| crystal | symmetry | system | method | remark | ΔE_f [eV] |
|---|---|---|---|---|---|
| PdCuP2O7 | C2 | neutral O vacancy (site 4 of 4), 33-atom cell, from the pure elements | PBEsol | not the ground state; doubtful | 3.07 |
| Al2As6Ga3In | P1, triclinic | neutral V_As center (site 3 of 6), 24-atom cell, from the pure elements | r²SCAN | - | 3.68 |
| ordered Ba0.5Ca0.5Au5 | Pmmm, orthorhombic | neutral V_Au center (site 2 of 5), 24-atom cell, from the pure elements | r²SCAN | - | 0.79 |
| BaPtZn3 | I4mm, tetragonal | neutral V_Zn center (5-fold site), 25-atom cell, from the pure elements | r2SCAN+SOC | - | 0.23 |
| As2GaIn5N4 | Cm, monoclinic | neutral Li_i center, 24-atom cell, from the pure elements | r²SCAN | - | -0.01 |
| ordered Ba0.5Sr0.5Al2 | F-43m, cubic | neutral V_Ba center, 24-atom cell, from the pure elements | r²SCAN | - | 1.99 |
| MgRhCoSi | F-43m | neutral Mg-on-Co antisite, 32-atom cell, from the pure elements | LDA | doubtful: it includes the strain energy of another functional's geometry | 1.36 |
| WP2 (tungsten diphosphide) | C2/m, monoclinic | neutral Cu_i center, 36-atom cell, P-rich | PET-OMAD-S (machine-learned potential) | - | 2.18 |
| Ag14GaSn | Amm2, orthorhombic | neutral V_Ag center (site 6 of 7), 32-atom cell, from the pure elements | rVV10 | doubtful: it includes the strain energy of another functional's geometry | 0.12 |
| CuGa4InO8 | F-43m, cubic | neutral V_O center (next to 3 Ga and 1 In), 28-atom cell, from the pure elements | r2SCAN+rVV10 | doubtful: it includes the strain energy of another functional's geometry | 4.34 |
| Ba2O5Sc2 | Ima2, orthorhombic | neutral V_O center (6-fold site), 36-atom cell, from the pure elements | r²SCAN | - | 6.68 |
| C2GaHf3 | P63/mmc, hexagonal | neutral Ga_C center, 36-atom cell, from the pure elements | r²SCAN | - | 4.61 |
| Ga2Al | P4/mmm | neutral Al interstitial, 54-atom cell, Ga-rich | HSE06 | doubtful: it includes the strain energy of another functional's geometry | 0.55 |
| Al3Ni2Ru | P-3m1, trigonal | neutral Al_Ru center, 36-atom cell, from the pure elements | HSE06 | doubtful: it includes the strain energy of another functional's geometry | 1.69 |
| IrMoV14 | P4/mmm, tetragonal | neutral Ir_V center (site 2 of 5), 32-atom cell, from the pure elements | r²SCAN | - | -2.10 |
| RbYIn2Cl6 | R3 | neutral Y interstitial, 30-atom cell, from the pure elements | r²SCAN | doubtful: it includes the strain energy of another functional's geometry | -0.30 |
| BiSiTe3 | - | neutral Te_Bi center in a sheet, 30-atom cell, from the pure elements | r2SCAN+D4 | doubtful | 1.88 |
| C6NbTa2W3 | Cm, monoclinic | neutral V_W center (site 3 of 3), 24-atom cell, from the pure elements | PBEsol | - | 5.47 |
| Ca2P3Pt7Sc | I-4m2, tetragonal | neutral Pt_P center (4-fold site), 26-atom cell, from the pure elements | r2SCAN+D3(BJ)-ATM | doubtful: it includes the strain energy of another functional's geometry | 3.06 |
| Hf4CuGaC2 | P-6m2 | neutral Ga-on-Hf antisite (site 2 of 2), 32-atom cell, from the pure elements | mBEEF | doubtful: it includes the strain energy of another functional's geometry | 2.08 |
| IrSb2Sc6 | P31m, trigonal | neutral V_Sb center, 27-atom cell, from the pure elements | r2SCAN+SOC | doubtful: it includes the strain energy of another functional's geometry | 3.88 |
| cubic STO | - | neutral Li_i center, 40-atom cell, from the pure elements | SCAN+rVV10 | doubtful: it includes the strain energy of another functional's geometry | 0.87 |
| NbTiZn2 | P4/mmm, tetragonal | neutral V_Zn center, 32-atom cell, from the pure elements | PBEsol | - | 2.52 |
| inverse Heusler Fe2GaNi | - | neutral Ga_Fe center (next to 4 Fe and 4 Ni), 32-atom cell, from the pure elements | r²SCAN | doubtful: it includes the strain energy of another functional's geometry | 0.19 |